Simulation summary

formula, symmetry, system, measured, method, remark, result
InScO₃, "Cm, #8", -, -, r²SCAN, doubtful: two programs disagree under PBEsol, directionally averaged hole effective mass (harmonic mean) 2.414 m₀
antifluorite potassium hexachlororhenate(IV), "Fm3̄m, #225", -, "ordered moment 2.6 μB (for Re, 4.2 K)", PBEsol, -, directionally averaged hole effective mass (harmonic mean) 1.742 m₀; maximum site-projected spin moment 2.293 μ_B
B4PN3, P-43m, -, -, PBE, -, directionally averaged hole effective mass (harmonic mean) 0.423 m₀; G_Hill 261.2 GPa; VRH-averaged elastic modulus E 596.6 GPa; elastic stiffness c11 566.2 GPa; elastic stiffness c12 133.4 GPa
Ti₂SnPbO₆, "P4/mmm, #123", keeping the PbSnZr₂O₆ lattice, -, optB88-vdW, doubtful, directionally averaged hole effective mass (harmonic mean) 0.513 m₀
Ta2O5, Cmmm, -, -, r²SCAN, -, directionally averaged hole effective mass (harmonic mean) 2.122 m₀
PbCdTe2, P3m1, at 1.5 GPa, -, LDA, -, directionally averaged hole effective mass (harmonic mean) 0.371 m₀
Al5P2As3, R3m, +1% biaxial strain in the (0001) plane, -, PBE, -, directionally averaged hole effective mass (harmonic mean) 0.273 m₀; total energy per atom referenced to zero strain 2.144 meV/atom; avg. in-plane stress (+ = tension) 1.571 GPa
MoWS₃Se, "P3m1, #156", "(0001) in-plane biaxial strain of +2%, no out-of-plane cell relaxation", -, PBE+D3(BJ), -, directionally averaged hole effective mass (harmonic mean) 0.664 m₀; total energy per atom referenced to zero strain 11.47 meV/atom; avg. in-plane stress (+ = tension) 5.179 GPa
silicon dioxide, "Pna2₁, #33", -, -, PBEsol, -, directionally averaged hole effective mass (harmonic mean) 2.801 m₀
GeSi₄C₅, "I4̄, #82", uniaxially strained by -2% along [110], -, PBEsol, -, directionally averaged hole effective mass (harmonic mean) 0.482 m₀; total energy per atom referenced to zero strain 5.425 meV/atom; axial stress under uniaxial loading (tensile positive) -7.584 GPa
HfPtSi, F-43m, -, -, PBEsol, -, directionally averaged hole effective mass (harmonic mean) 0.437 m₀; G_Hill 71.39 GPa; VRH-averaged elastic modulus E 188.8 GPa; elastic stiffness c11 248.4 GPa; elastic stiffness c12 141.5 GPa
Ti₂Si₃C₅, "R3m, #160", -, -, PBE, -, directionally averaged hole effective mass (harmonic mean) 0.568 m₀; G_Hill 84.87 GPa; VRH-averaged elastic modulus E 220.9 GPa; elastic stiffness c11 360.1 GPa; elastic stiffness c12 103.4 GPa
Zr₂HfGeO₈, "Imm2, #44", -, -, PBEsol, -, directionally averaged hole effective mass (harmonic mean) 1.849 m₀
Sn₂ZnCdO₆, "R3, #146", -, -, LDA, doubtful, directionally averaged hole effective mass (harmonic mean) 2.861 m₀
Zn₂MgO₃, "P3m1, #156", P = 16 GPa, -, PBE, doubtful, directionally averaged hole effective mass (harmonic mean) 0.693 m₀
iodine(III) fluoride, "Cmc2₁, #36", +4.5% shear deformation between [001] and [010], -, LDA, -, directionally averaged hole effective mass (harmonic mean) 1.419 m₀
GeSi₅N₈, "I4̄, #82", under biaxial strain of -2% in the (110) plane, -, PBEsol, doubtful, directionally averaged hole effective mass (harmonic mean) 1.288 m₀
AlSrLi₃Te₄, "P4̄3m, #215", under biaxial strain of +2% in the (001) plane, -, LDA, -, directionally averaged hole effective mass (harmonic mean) 0.699 m₀; total energy per atom referenced to zero strain 3.594 meV/atom; avg. in-plane stress (+ = tension) 0.946 GPa
calcium metaniobate, "P4₂/mnm, #136", "(001) in-plane biaxial strain of -3.6%, no out-of-plane cell relaxation", -, r²SCAN, -, directionally averaged hole effective mass (harmonic mean) 2.146 m₀; avg. in-plane stress (+ = tension) -16.79 GPa
SnSeS, "P1, #1", under biaxial strain of -0.5% in the (001) plane, -, LDA, -, directionally averaged hole effective mass (harmonic mean) 0.553 m₀; total energy per atom referenced to zero strain 0.494 meV/atom; avg. in-plane stress (+ = tension) -0.681 GPa
Ga6AlP4As3, R3m, -, -, PBEsol, -, directionally averaged hole effective mass (harmonic mean) 0.182 m₀
ZnCdMg₂O₄, "Pm, #6", under biaxial strain of -1.6% in the (001) plane, -, AM05, -, directionally averaged hole effective mass (harmonic mean) 0.859 m₀; total energy per atom referenced to zero strain 2.937 meV/atom; avg. in-plane stress (+ = tension) -2.283 GPa
β-trisilicon tetranitride, -, under biaxial strain of +0.75% in the (0001) plane, -, GFN1-xTB (tight binding), -, directionally averaged hole effective mass (harmonic mean) 1.744 m₀; total energy per atom referenced to zero strain 1.634 meV/atom; avg. in-plane stress (+ = tension) 3.050 GPa
Zn₂CaP₂, "P3̄m1, #164", -, -, PBEsol, -, directionally averaged hole effective mass (harmonic mean) 0.217 m₀